Simulation summary

PBEsol predicts that TiNbMnRu in P4mm (remark: doubtful) has an average Fermi velocity of 4.129 10⁵ m/s.
r²SCAN-L gives LaY2B6 in R-3m a ΔEf of -0.45 eV per atom.
r²SCAN+SOC predicts that a Bi substitutional on Ir (site 2 of 2) in orthorhombic TaIr in Pmma (site fraction 1/12) (remark: doubtful: it includes the strain energy of another functional's geometry) has a substitution energy E_sub of 3.57 eV.
PBEsol predicts that CoB in Pnma, No. 62 has an average DOS within approximately ±0.4 eV of the Fermi level of 0.387 states/eV per atom.
rev-vdW-DF2 gives the point defect Pt_Ir in Ba2IrBiN in P4/mmm, No. 123 (1 in 6) an average DOS within approximately ±0.4 eV of the Fermi level of 0.389 states/eV per atom.
PBEsol gives TiNi2Cu(100) surface in Pmmn, No. 59 (4.2 Å film) an electron work function of 4.63 eV.
HSEsol gives CuGe2P3(010) surface in Cc, No. 9 (11.3 Å film) an electron affinity χ of 4.75 eV.
r²SCAN+D3(BJ)-ATM gives ZrPd2Al5(100) surface in I4/mmm, No. 139 (10.2 Å film) a surface energy per unit area of 1.92 J/m^2.